Calculated properties

CuAl2AsS2 (space group I-4m2) by GW (G0W0@r2SCAN) -> computed direct gap E_g,dir 1.728 eV